Computed values

- stannite Cu₂ZnSiTe₄: strained cells' stresses (r2SCAN+rVV10) longitudinal elastic stiffness given to AMSET 97 GPa
- RuSi2 in Cmce: r2SCAN's bands fitted to HSE06's (with spin-orbit coupling) HSE06+SOC band gap of the bands used 1.14 eV
- Hg₂BeTe₃ in Cmc2₁, No. 36, temperature: 300: Boltzmann equation in the hybrid HSE06 orientationally averaged κph at T = 300 K from the BTE with HSE06 force constants 1.26 W/(m·K), average phonon broadening relative to mode frequency at 300 K from the BTE with the HSE06 hybrid functional 3.35 %, coherence fraction κC/κL at 300 K (HSE06, BTE) 5.80 %
- CrB-type ScSi in Cmcm: phonons alone in r2SCAN, at 300 K electron mean free path λ at 300 K (r2SCAN, with any SOC correction) 9.3 nm, resistivity due to electron-phonon scattering at 300 K 17.71 micro-ohm cm [measured: resistivity = 30 μΩ cm (293 K)]
- Gd3SbO7 in Cmcm: Boltzmann equation in r2SCAN Wigner coherence term as a fraction of the total lattice thermal conductivity at 300 K (r2SCAN, Boltzmann transport) 28.00 %, mean phonon Γ/ω at 300 K (r2SCAN BTE) 7.60 %
- Ta₅Ge₃ in I4/mcm, No. 140: anisotropic Eliashberg theory in r2SCAN anisotropic Migdal–Eliashberg critical temperature Tc calculated with r²SCAN 0.7 K
- Ti₃Bi in P6₃/mmc, No. 194, ISPIN = 1: DFT-r2SCAN density 7.91 g/cm³, cohesive energy Ec 4.20 eV/atom, DOS at EF 1.627 per eV per atom
- Hf4Os5Al in P4/mmm, (111) surface: DFT-r2SCAN electron work function 4.42 eV
- Fe5Si2B in I4/mcm: r2SCAN, with independent particles 248 nm k value of the film 1.83, 248 nm refractive index (RI) of the film 2.32
- CaPdF₄ in I4/mcm, No. 140: r2SCAN+rVV10 bulk elastic modulus 91 GPa
- Ba2MgS3 in Pnma: r2SCAN+rVV10 magnetic moment per atom 0.00 μB per atom
- K2ZnSnTe4 in I-42m: HISS calculated electronic band gap at the HISS level 1.58 eV, calculated difference between the lowest direct and fundamental band gaps (E_dir − Eg) in HISS 0.32 eV